First-principles data

Compound; Space group; Functional; Remark; Energy of mixing from CaLa2InO and CaLa2InS in the P4/mmm structure [meV/atom]
Ca2La4In2SO; I4/mmm; DFT (r2SCAN); doubtful: the cell and its end members may not have kept one structure; -4.523